{"formula": "SnGe5Si2", "sg": "R3m", "xc": "optB88-vdW", "formation energy [eV/atom]": 0.1}
{"formula": "tetragonal SnAu", "sg": "No. 139", "xc": "SG4", "calculated band gap [eV]": 0.0, "measured": "SnAu (B8_1, P63/mmc): band gap = 0 eV (a metal, no gap)"}
{"formula": "orthorhombic PdAgAu6", "sg": "No. 65", "case": "at the lattice parameters of Au6LiAg", "xc": "PET-MAD-S 1.6 (machine-learned potential)", "remark": "without LO-TO splitting", "highest zone-center phonon [cm-1]": 155}
{"formula": "TaAl", "sg": "Cmmm", "xc": "hybrid DFT (HSE06)", "density of states within about 0.2 eV of the Fermi level [states/eV per atom]": 0.296, "mean Fermi velocity [10⁵ m/s]": 6.162}
{"formula": "Mg2LaTaSe6", "sg": "R-3", "xc": "DFT (PBEsol)", "elastic constant C13 [GPa]": 42.22, "elastic constant C33 [GPa]": 99.20, "elastic constant C44 [GPa]": 32.94, "Poisson's ratio (Hill average)": 0.288, "longitudinal speed of sound in a polycrystal [km/s]": 3.966, "transverse speed of sound in a polycrystal [km/s]": 2.163}
{"formula": "CaNbSbO6", "sg": "Cm", "xc": "DFT (PBEsol)", "formation energy [eV/atom]": -2.3}
{"formula": "tetragonal SnMn2", "sg": "No. 139", "xc": "HISS", "magnetic moment [μB/atom]": 2.7, "measured": "SnMn2 (P63/mmc): saturation moment per atom = 0.9 μB"}
{"formula": "tetragonal AlMo2", "sg": "No. 139", "xc": "DFT (PBEsol)", "formation energy [eV/atom]": -0.1}
{"formula": "monoclinic Ni4Ti2ZrHfGe4", "sg": "No. 6", "xc": "hybrid DFT (HSE06)", "density [g/cm³]": 7.891, "mean distance to the nearest neighbour [Å]": 2.424, "lattice constant a [Å]": 7.001, "lattice constant b [Å]": 4.043, "lattice constant c [Å]": 7.021, "β of the conventional cell [°]": 109.4}
{"formula": "Mg4SSeTe2", "sg": "Cm", "xc": "HSEsol", "electron effective mass [m_e]": 0.22}
{"formula": "cubic GaCoCuSc", "sg": "No. 216", "xc": "DFT (PBEsol)", "lowest optical phonon at the zone centre (negative if imaginary) [cm⁻¹]": 125.9, "electron-phonon coupling constant λ": 0.502, "electrons' mean free path at 300 K [nm]": 3.401}
{"formula": "monoclinic RbC2N2Br", "sg": "No. 12", "xc": "DFT (PBEsol)", "electron effective mass [m_e]": 0.90}
{"formula": "cubic AlPtRhMg", "sg": "No. 216", "xc": "DFT (PBEsol)", "density of states within about 0.2 eV of the Fermi level [states/eV per atom]": 0.469, "mean Fermi velocity [10⁵ m/s]": 4.649, "shear modulus (Hill average) [GPa]": 56.58, "Young's modulus (Hill average) [GPa]": 153.1, "elastic constant C11 [GPa]": 204.2, "elastic constant C12 [GPa]": 157.2}
{"formula": "Nb2GaAl3", "sg": "R-3m", "xc": "DFT (r2SCAN)", "remark": "without LO-TO splitting", "highest zone-center phonon [cm-1]": 542}
{"formula": "tetragonal Pb2SiO4", "sg": "No. 139", "xc": "MACE-MPA-0 (machine-learned potential)", "formation energy [eV/atom]": -1.8, "measured": "Pb2SiO4 (phase not stated): formation enthalpy = -1363.1 kJ/mol, or -2.0182 eV/atom (298 K)"}
{"formula": "tetragonal Mo3TaHf2", "sg": "No. 99", "xc": "HSEsol", "volume [Å³/atom]": 17}
{"formula": "PSCl", "sg": "P3m1", "xc": "PET-MAD-S 1.6+D3(BJ) (machine-learned potential)", "remark": "without LO-TO splitting", "highest zone-center phonon [cm-1]": 439}
{"formula": "hexagonal AlCr2B", "sg": "No. 194", "xc": "DFT-LDA", "density of states within about 0.2 eV of the Fermi level [states/eV per atom]": 0.851}
{"formula": "cubic ScY3S4", "sg": "No. 221", "xc": "DFT (r2SCAN)", "remark": "doubtful: it includes the strain energy of another functional's geometry", "energy of mixing from YS and ScS in the Fm-3m structure [meV/atom]": 26.52}
{"formula": "monoclinic NbYSe4", "sg": "No. 15", "xc": "TPSS", "remark": "doubtful: it includes the strain energy of another functional's geometry", "formation energy [eV/atom]": -1.1}
{"formula": "orthorhombic Ta2HgO6", "sg": "No. 44", "xc": "DD-PBE0", "calculated band gap [eV]": 3.4}
{"formula": "Ge3Si11", "sg": "R3m", "case": "+1.6% uniaxial strain along [1-100]", "xc": "Tersoff (force field)", "energy relative to the unstrained cell [meV/atom]": 2.315, "uniaxial stress, positive in tension [GPa]": 2.265}
{"formula": "rhombohedral LaAuO2", "sg": "No. 166", "xc": "hybrid DFT (HSE06)", "calculated smallest direct gap [eV]": 3.842}
{"formula": "orthorhombic Ga4Sr3", "sg": "No. 71", "xc": "PET-OMAD-S (machine-learned potential)", "volume [Å³/atom]": 28}